DFT results

## rutile-type VF2, oxygen substitutional on fluorine, +0.5% (001) epitaxial strain, dopant fraction 1/16
PBEsol results
total spin magnetic moment of the cell: 23 Bohr magnetons
largest local magnetic moment (spin contribution): 2.580 Bohr magnetons

## ordered InSb0.25P0.75 (space group P-43m)
PBE results
cell volume per atom: 28.8 Å³ per atom

## Hg4CdSTe4 (space group Cm)
LDA results
cell volume per atom: 31.8 Å³ per atom

## Ta3NbC4 (space group P-6m2)
LDA results
remark: doubtful
density of states N(E) averaged over approximately E_F ± 0.4 eV: 0.394 states/eV per atom

## ordered InP0.6As0.4(11-20) surface (space group R3m), 4.2 Å thick film
PBEsol results
average nearest-neighbor distance: 2.518 Å
film thickness measured between the outermost atomic centers: 2.838 Å
shortest interatomic distance: 2.481 Å

## TiIrSi2 (space group Pmn21), (100) surface, 7.9 Å film
PBE results
average nearest-neighbor distance: 2.450 Å
film thickness measured between the outermost atomic centers: 6.257 Å
shortest interatomic distance: 2.320 Å

## ordered W0.25Mo0.75Te2 (space group Pm)
r²SCAN+D3(BJ) results
a-axis length: 6.304 Å
b-axis lattice constant: 3.493 Å
cell length c: 14.11 Å

## TaC(11-20) surface (space group P63mc), 6.9 Å thick film
PBE results
average nearest-neighbor distance: 2.037 Å
film thickness measured between the outermost atomic centers: 5.200 Å
shortest interatomic distance: 2.010 Å

## Sn2Ba2Na3KO8 (space group P1)
MACE-MPA-0 (machine-learned potential) results
modulus of rigidity (Hill average): 30.04 GPa
isotropic Young's modulus in the Voigt–Reuss–Hill (VRH) scheme: 75.14 GPa
max. Γ phonon freq. (computed cell): 499.9 cm^-1
K2BaSnO4–Na2BaSnO4 mixing energy (C2/m endmembers as reference): 12.18 meV per atom

## ordered Zr0.6Ti0.4C (space group C2/m), neutral missing zirconium atom (site 1 of 2), calculated in a cell of 30 atoms
PBE results
density of states N(E) averaged over approximately E_F ± 0.4 eV: 0.292 states/eV per atom

## ReWSe4 (space group Cm), two-dimensional crystal, 1 monolayer
r2SCAN results
density of states N(E) averaged over approximately E_F ± 0.2 eV: 0.357 states/eV per atom

## Al2ZnP2I2 (space group Fmm2), two-dimensional crystal, 2-layer slab
PBE+D3(BJ) results
average nearest-neighbor distance: 2.412 Å
out-of-plane distance between the outermost atoms: 9.400 Å
average interlayer spacing: 6.028 Å

## K3Ta2NbO9 (space group P4/mmm), neutral O vacancy (site 2 of 4), 30-atom cell, from the pure elements
MACE-MPA-0 (machine-learned potential) results
defect formation enthalpy ΔH_f: 4.88 eV

## WTaCN (space group Cm)
PET-MAD-S 1.6 (machine-learned potential) results
heat of formation: -0.64 eV per atom

## GaAl3Sb4 (space group R3m), Pb substituting for Ga, 1 in 4
PBE results
energy of substitution: 1.17 eV

## PbBaH6(11-20) surface (space group R-3m), 10.9 Å thick film
PBEsol results
ionisation energy: 4.60 eV

## InCuSeS(010) surface (space group Cc), 4.0 Å thick film
PBE results
electron affinity: 3.68 eV

## ZnCdMn4S8 (space group F-43m)
PBE results
remark: doubtful: the cell and its end members may not have kept one structure
ZnMn2S4–CdMn2S4 mixing energy (Fd-3m endmembers as reference): 19.62 meV per atom

## NiRu2Si6(100) surface (space group Immm), 5.8 Å thick film
PBE results
average nearest-neighbor distance: 2.359 Å
film thickness measured between the outermost atomic centers: 4.086 Å
shortest interatomic distance: 2.321 Å

## Ta2ScLaO8 (space group Cm), neutral copper interstitial defect, calculated in a cell of 24 atoms
PBE results
largest atomic shift in the host crystal: 0.316 Å

## TiVS2, (010) film, about 12 Å thick (on the ordered crystal's own axes)
rVV10 results
work function: 3.40 eV

## CdGeN2, (11-20)-oriented slab, film thickness ~8 Å, plane indexed on the ordered lattice, Zn replacing the outermost Cd atoms
HSEsol results
remark: doubtful: the step to a band edge, which was taken from another method's bands, may not hold here
theoretical VBM–CBM gap: 0.68 eV

## cubic TiSrO3, neutral titanium-on-strontium antisite defect, 35-atom cell, chemical potentials of the pure elements
PBEsol results
defect formation enthalpy ΔH_f: 5.04 eV

## ordered Hf0.6Zr0.4N (space group C2/m)
PET-OMat-S (machine-learned potential) results
heat of formation: -1.82 eV per atom

## AgAl3(111) surface (space group Pm-3m), 9.4 Å thick film
PBE results
theoretical VBM–CBM gap: 0.00 eV

## Ni3AgZn4 (space group Cmmm), (010) surface, 6.0 Å film
PBEsol results
γ_surf: 2.00 J m⁻²

## Pb2Cs2I5Br (space group I4/mmm)
PET-OMAD-S+D3(BJ) (machine-learned potential) results
remark: doubtful: the cell and its end members may not have kept one structure
CsPbBr3–CsPbI3 mixing energy (Pm-3m endmembers as reference): 1.180 meV per atom

## delta-MgB2H8
WC results
theoretical VBM–CBM gap: 5.28 eV

## Zn3MgS2Se2 (space group P3m1)
PBE results
a-axis length: 3.986 Å
cell length c: 13.15 Å

## BeNaAs(11-20) surface (space group P63/mmc), 3.8 Å thick film
PBEsol results
ionisation energy: 4.29 eV

## VSSe (space group P63mc), sheet, 1 layer
PBE+D3(BJ) results
remark: doubtful
ionisation energy: 5.79 eV

## ThRh3 (space group Pm-3m), neutral Th interstitial, 32-atom cell
PBEsol results
density of states N(E) averaged over approximately E_F ± 0.4 eV: 0.945 states/eV per atom